[GGA-PBEsol] Pt_n (n = 4) on O-precovered W(110) (½ ML O in threefold hollows, 2×1 periodicity), no chemical reaction with the support (remark: the same calculation in r2SCAN+rVV10 missed its lab check; a larger cell may hold a lower, longer shape; rests on an intact structure that is metastable against reacting with the surface): energy of the heaped or upright form less the flat-lying form = -0.42 eV
[r2SCAN+rVV10] Sb_3 cluster on the clean TiC(100) surface, no chemical reaction with the support (remark: this method missed its lab check): energy of the heaped or upright form less the flat-lying form = 1.42 eV